First-principles data

alpha-quartz germania [P3_121, No. 152], fluorine substituting for oxygen (FO), charge 0, spin 1/2, about C1 symmetry, nucleus: Ge with 3 O at 1.77 to 1.78 Å, with the most spin
functional: r2SCAN on HSE06 geometries
remark: this charge is never the stable one; the isotropic part lacks core polarization
isotropic ⁷³Ge hyperfine constant: -728 MHz
⁷³Ge anisotropic hf coupling A_aniso (A∥ = A_iso + 2A_aniso): -18.3 MHz

zinc-blende GeSi, carbon at an interstitial site (C_i), an ordered alloy, charge +1, spin 1/2, about C2v symmetry, nucleus: Ge with 4 Si at 2.38 to 2.40 Å, 3.33 Å from the atom with the most spin, mean of 4 alike
functional: r2SCAN on HSE06 geometries
remark: sensitive to the k-mesh; rough, as it's sensitive to the k-mesh; the isotropic part lacks core polarization
isotropic ⁷³Ge hyperfine constant: -11.8 MHz
⁷³Ge anisotropic hf coupling A_aniso (A∥ = A_iso + 2A_aniso): -2.39 MHz